Calculated properties

r2SCAN gives TaCo2Al in P4/mmm (remark: without LO-TO splitting) a top optical phonon of 358 cm⁻¹.
r2SCAN gives YAgSn in P6̄2m a density of states within about 0.2 eV of the Fermi level of 0.137 states/eV per atom.
LDA gives Ga₂In₃P₃As₂ in Imm2 (remark: doubtful: it includes the strain energy of another functional's geometry) an energy of formation of -0.23 eV per atom.
PBEsol predicts that ScAlN₂ in P3̄m1 has a volume of 9.7 Å³ per atom.